Simulation summary

VMnB6 [Cm]
functional: GGA-PBEsol
energy of mixing from VB3 and MnB3 in the C2/m structure: 8.814 meV/atom
Poisson's ratio (Hill average): 0.192
longitudinal speed of sound in a polycrystal: 10.84 km/s
transverse speed of sound in a polycrystal: 6.696 km/s
elastic Debye temperature: 1129 K